Calculated properties

an O vacancy with added F near the interface of amorphous HfO2 on amorphous In3GaZn2O8 (2.0 Å into the amorphous HfO2 from interface 1) was studied in r²SCAN (remark: one site in one model; a lower structure may be missing; not checked against measurements), where its reaction energy of passivation with F2 as the atomic reservoir, E_F at midgap of amorphous In3GaZn2O8 (negative if exothermic) equals -3.18 eV and its ΔE_pass for HF → passivated defect + 1/2 H2, E_F at midgap of a-In3GaZn2O8 (negative = exothermic) equals -0.37 eV.